formula & space group & system & theory & theoretical smallest direct gap [eV] \\
\hline
orthorhombic Cs3BrI2(100) surface & Cmmm & film thickness 15.7 Å & PBE0@PBE & 5.048 \\
monoclinic W2Se3S & Cm & 2D sheet, thickness 1 layer & GLLB-SC & 2.298 \\
1T-HfS2 & P-3m1 & sheet, 1 layer & HSE06@PBE & 3.159 \\
InGaAlP3 & C2221 & (110) surface, 5.3 Å film & HSE06@PBE & 1.748 \\
orthorhombic Al2PAs & Pmn2_1 & - & HSEsol & 1.994 \\
beta-Y2Si2O7 & C2/m & (110) surface, 16.3 Å film & DFT (PBEsol) & 4.211 \\
1T-SnSSe & - & 2D sheet, 2-layer slab & r2SCAN+D3(BJ) & 1.498 \\
K3P & P63/mmc & (0001) surface, 5.1 Å film & HSE06@PBE & 0.857 \\